Compound & Symmetry & Case & Functional & Remark & Result \\
\hline
amorphous In-Ga-Zn-O (In:Ga:Zn = 1:3:6) & - & O atom (bonded to 2 Ga and 1 Zn at 1.84 to 2.01 Å), melt-quench model no. 5, without defects & HSE06 on r²SCAN geometries & such values missed their lab check; a learned potential made the glass & quadrupole coupling C_Q of ¹⁷O 5.61 MHz \\
rock-salt MgO with 1 Ti on Mg sites and 1 Mg vacancy in a 16-formula-unit supercell & - & minimum-energy arrangement found, unstressed, SG I4/mmm, axes of the pseudocubic cell labeled a ≤ b ≤ c, single domain, T = 0 K, fixed strain & PBEsol & not checked against measurements; r2SCAN+rVV10 misses the rise in permittivity seen in real (Be,Mg)O films & permittivity between fields of ±1 MV/cm (along b) 14.2; polarization induced by 1 MV/cm (along b) 1.17 μC/cm²; energy density stored at 1 MV/cm (along b) 0.58 J/cm³ \\
Ru & P63/mmc & Al-F pair (Al on Ru's site and F off-centre on a vacant Ru site), 96-site supercell, 3.46 Å apart, on lattice sites 3.79 Å apart, sharing 2 host neighbours, F beside 3 Ru & r2SCAN & this method missed its lab check on indium's pairs in Cu and Ag; may include binding to the vacancy beside F; the interaction reaches far, so further shells and periodic images may matter & binding energy (positive if they attract) -0.043 eV \\
zincblende Si0.5Ge0.5 & F-43m & boron atom occupying a silicon lattice site neighboring a vacancy on the silicon sublattice, chemically ordered alloy, total spin moment of 0 μ_B in the +1 charge state and 1 μ_B in the 0 charge state & r2SCAN & the same atoms are lower as another defect; one charge would lose its carrier to a band; such barriers missed their lab check, and real ones can be far lower & classical capture barrier from the configuration-coordinate curves (hole capture at charge 0) 0.03 eV; Marcus capture barrier (hole capture at charge 0) 0.03 eV \\
reaction SiH2I2* → SiH2I* + I* on Si-terminated IrSi(011) (axes b < a < c) precovered with 19.1 Ir per nm² & - & surface cell area 1.57 nm² & harmonic transition-state theory on optB88-vdW//rev-vdW-DF2 & the same calculation in rev-vdW-DF2 missed its lab check on clean surfaces' barriers; the surface itself rearranges; an adsorbed state may be short-lived; the saddle is mainly another motion than the bond's breaking & log10 of the backward rate constant in s⁻¹ (300 °C, per site at unit coverages) -6.2 \\
Ir(Me-amd)(CO)2* → Ir(CH3NC(CH3)NCH2)(CO)2* + H* over Ir(111) at 11.2 preadsorbed Al per nm² & - & 1.61 nm² cell, Me-amd: N,N'-dimethylacetamidinate & harmonic transition-state theory on rev-vdW-DF2 & this method missed its lab check on clean surfaces' barriers; the barrier may be far too high, as the path may not begin at the reactant's lowest pose; the search may have missed a lower arrangement of the layer; only an estimate, as no saddle converged; may be too fast, as any rise to the separated fragments isn't counted & log10 of the reaction probability per collision from the gas (300 °C) 0.0 \\
an extra Sr atom in hydrogenated amorphous silicon carbide (SiC:H) with 42% H & - & mean over cells' lowest sites & HSE06 on r²SCAN geometries & not checked against measurements; the glass is a bond-switching model; a charge between them is left out, as it didn't stay on the guest & transition level above valence band (+2/0) 1.42 eV \\
amorphous In-Ga-Zn-O (In:Ga:Zn = 2:3:1) & - & O atom (bonded to 1 In and 2 Ga; 1.66 Å from the defect) at an O vacancy with one H 5.5 Å away (charge +1; as H on metal; the missing O was bonded to 1 In and 2 Ga; the metals nearest to the vacant site are Ga at 1.8 Å, Ga at 2.1 Å, In at 2.3 Å, Ga at 2.8 Å and Ga at 3.3 Å) & LAK on r²SCAN geometries & such values missed their lab check; a learned potential made the glass & quadrupole coupling C_Q of ¹⁷O 5.43 MHz \\
amorphous In-Ga-Zn-O (In:Ga:Zn = 1:4:1) & - & O atom (neighbours Ga at 1.88 Å (which has 4 O), Ga at 1.93 Å (4 O), In at 2.31 Å (6 O); 2.22 Å from the defect) at an O vacancy (charge +2; the missing O was bonded to 1 Ga and 2 Zn; nearest metals Ga at 2.2 Å, Zn at 2.4 Å, Zn at 2.6 Å, Ga at 3.2 Å and Ga at 3.5 Å) & LAK on r²SCAN geometries & such values missed their lab check; a learned potential made the glass; includes a lasting rearrangement of the glass & quadrupole coupling C_Q of ¹⁷O -5.06 MHz; field-gradient asymmetry η 0.78 \\
intermediate in the aqueous oxidation of the Si-Si bond of SiH(OSiH3)(SiH3)-SiH3 (a cluster model of silicon's native oxide) by peracetic acid with HF & - & 3 further explicit waters, etchant at 1 mol/L, its parts already together, multistep oxidation; at this point: adduct & B3LYP-D4/C-PCM & - & Si-Si distance (bond to the leaving group) 2.364 Å \\
amorphous In-Ga-Zn-O (In:Ga:Zn = 2:1:1) & - & Zn atom (neighbours O at 1.96, 2.02, 2.03 and 2.29 Å; H at 1.84 Å; nearest metal Ga at 2.88 Å; 1.77 Å from the defect) at an O vacancy holding one H (charge +1; as H on metal; the missing O was bonded to 1 In, 2 Ga and 1 Zn; nearest metals Ga at 1.8 Å, Zn at 1.8 Å, In at 2.2 Å, Ga at 2.9 Å and In at 3.7 Å) & r²SCAN ΔSCF & not checked against measurements; a learned potential made the glass; without the cell's charged background, about 0.2 eV higher per unit of positive charge & core-level Zn 2p binding-energy shift (relative to its element's mean in the defect-free film) 0.41 eV \\
gaseous MoI & - & name: molybdenum monoiodide & binary-encounter-Bethe (BEB) theory on G0W0 levels//ωB97X-D3(BJ) & not checked against measurements & peak total electron-impact ionization cross section 13.2 Å²; electron energy at the peak of the ionization cross section 54 eV \\
the reaction CH3NCH* → CH2NCH* + H* on Al/Cu-terminated η2-CuAl(001) (axes b < c < a) & - & - & harmonic transition-state theory on optB88-vdW//rev-vdW-DF2 & the same calculation in rev-vdW-DF2 missed its lab check on barriers; the barrier may be too low, as DFT didn't follow the whole path & log10 of the forward rate constant in s⁻¹ (200 °C) 2.2; log10 of the forward rate constant in s⁻¹ (300 °C) 4.0; log10 of the forward rate constant in s⁻¹ (400 °C) 5.2; log10 of the backward rate constant in s⁻¹ (300 °C, per site at unit coverages) 6.3 \\
amorphous In-Ga-Zn-O (In:Ga:Zn = 3:1:2) & - & O atom (bonded to 4 In; 2.96 Å from the defect) at an O vacancy with one H 3.3 Å away (charge -1; as H on metal; the missing O was bonded to 3 In and 1 Zn; the metals nearest to the vacant site are In at 1.7 Å, In at 2.1 Å, In at 2.5 Å, In at 2.7 Å and Zn at 3.7 Å) & LAK on r²SCAN geometries & such values missed their lab check; a learned potential made the glass; it may ionize in a larger cell; metals trap two of the electrons, and in HSE06 such forms are almost never as stable as charge +1 & quadrupole coupling C_Q of ¹⁷O 2.42 MHz \\
fluorinated wurtzite ZnO(10-10), with 11.9 F per nm² & - & band of the antisymmetric Zn-F stretch of F bonded to two Zn (mixed with the antisymmetric Zn-O stretch of O bonded to four Zn; antisymmetric Zn-F stretch of F bonded to three Zn; 9 modes per cell), 1.3 nm² cell & r²SCAN+rVV10 & - & mean length of the stretching bonds 1.935 Å; Cartesian force constant between the bond's two atoms (along the bond) 7.1 eV/Å²; share of the named motion in the band 60 % \\
hexagonal lanthana & P-3m1 & aluminum atom occupying a lanthanum lattice site neighboring hydrogen in an interstitial position, charge 0, spin 1/2, about C1 symmetry, nucleus: Al with 4 O at 1.79 to 1.80 Å, part of the defect, 4.08 Å from the atom with the most spin & PBEsol on HSE06 geometries & this charge is never the stable one; the cell is far too small for this state; the isotropic part lacks core polarization & isotropic ²⁷Al hyperfine coupling a 12.4 MHz; axial ²⁷Al hyperfine coupling b (A∥ = a + 2b) 0.17 MHz \\
clean NiSi(010) slab (Miller indices referred to the Pnma cell with b shortest) & - & Hf atom (bonded to 4 N, and to Si and Ni of the surface) of intact adsorbed Hf(NMe2)4, adsorbate coverage of 0.44 per nm² & r²SCAN ΔSCF on r²SCAN+rVV10 geometries & not checked against measurements; the thin slab distorts; the surface is metastable, as it has a lower form; partly dissociated, with a bond stretched by over 18%; less sure for a transition metal in a compound & core-level Hf 4f7/2 binding-energy shift (relative to Hf bonded to 4 N in gaseous Hf(NMe2)4, after adding the adsorbate-free surface's work function) 0.43 eV; initial-state part of the Hf 4f7/2 shift (relative to Hf bonded to 4 N in gaseous Hf(NMe2)4, after adding the adsorbate-free surface's work function) 2.72 eV; final-state (screening) part of the Hf 4f7/2 shift (relative to Hf bonded to 4 N in gaseous Hf(NMe2)4, after adding the adsorbate-free surface's work function) -2.29 eV \\
CH2CHCH2 adsorbed on Si-terminated MnP-type RhSi(011) (axes b < a < c) precovered with 15.2 Si per nm² & - & 1.58 nm² cell & r²SCAN+rVV10//rev-vdW-DF2 & the same calculation in rev-vdW-DF2 missed its lab check on clean surfaces & formation energy (against CH4(g) and H2(g)) 2.07 eV; change in adsorption energy from the clean surface (positive if weaker) -0.31 eV \\
amorphous In-Ga-Zn-O (In:Ga:Zn = 10:1:1) & - & In atom (bonded to 5 O and 1 H; to 5 O without the defect; 2.08 Å from the defect) at interstitial H (charge -1; as H on metal; nearest metals Zn at 1.9 Å, Ga at 2.0 Å, In at 2.1 Å, In at 3.1 Å and In at 3.1 Å) & r2SCAN & not checked against measurements; a learned potential made the glass; usually not the lowest form at this charge; without the cell's charged background, about 0.2 eV higher per unit of positive charge; with the core hole its sign may differ & initial-state In 1s binding-energy shift (relative to its element's mean in the defect-free film) -0.14 eV; initial-state In 1s binding-energy shift (relative to the same atom without the defect) -0.12 eV \\
GaAlAs2 (P-4m2) with Cd on 6.25% of the Ga sites (6.8×10²⁰ cm⁻³) & - & ordered alloy, periodic array of neutral dopants, at the undoped r2SCAN lattice, no spin-orbit coupling & LAK on r²SCAN geometries & the same calculation in HSE06 missed its lab check & calculated change in the band gap on doping (between the host-like band edges) -0.063 eV \\
aqueous conversion of [MoO2(C2HO4)(C2H2O4)(C2O4)]⁻ (distorted octahedral, singlet, ligand bound by 4 carboxyl O, protonated at carboxyl O ×3) to [MoO2(C2HO4)3(H2O)]⁻ (octahedral, singlet, ligand bound by 3 carboxyl O, protonated at carboxyl O ×3) & - & balanced by liquid water; ligand, in any protonation state: oxalate & r²SCAN-D4/SMD//B3LYP-D4 with no outer waters & not checked against measurements & standard Gibbs energy change at 25 °C 16.8 kJ/mol \\
Ga2O3 (amorphous) & - & O atom (bonded to 3 Ga; 3.63 Å from the defect) at interstitial H (charge -1; as a hydroxyl; nearest metals Ga at 2.4 Å, Ga at 2.5 Å, Ga at 2.6 Å, Ga at 2.6 Å and Ga at 2.9 Å) & r2SCAN & not checked against measurements; a learned potential made the glass; metals trap two of the electrons; includes a lasting rearrangement of the glass; without the cell's charged background, about 0.2 eV higher per unit of positive charge; with the core hole its sign may differ & initial-state O 1s binding-energy shift (relative to its element's mean in the defect-free film) -0.34 eV; initial-state O 1s binding-energy shift (relative to the same atom without the defect) -0.14 eV \\
first transition state in the aqueous cleavage of the Ti-N bond of Ti(NH2)3-NHTi(NH2)3 (a cluster model of a nitrogen-rich nitride of Ti) by H2O2 (keeping its O-O bond) & - & 3 further explicit waters, etchant at 1 mol/L, a path on which the metal first binds the new group; at this point: Ti-O forms & ωB97M-V/SMD//B3LYP-D4 & - & Ti-N Wiberg bond order (bond to the leaving group) 0.47; intrinsic atomic orbital charge on the central Ti 1.28 e; intrinsic atomic orbital charge on the leaving N -0.93 e; Ti-O Wiberg bond order (forming bond) 0.04 \\
In substituting for Al at the (211) twin boundary in θ-CuAl2 & - & one solute atom per 0.74 nm² & r2SCAN & not checked against measurements & Rice-Wang change in the work of separation per solute atom (negative if embrittling) (solute at its most stable site on either fracture surface) -0.63 eV; change in the work of separation per area (solute at its most stable site on either fracture surface) -0.14 J/m²; free-surface segregation energy from a substitutional site in bulk CuAl2 (negative if bound) (solute at its most stable site on either fracture surface) -0.84 eV \\